1. Ga2GeTe (space group P-4m2, No. 115): r2SCAN+rVV10 V/N 26 Å3/atom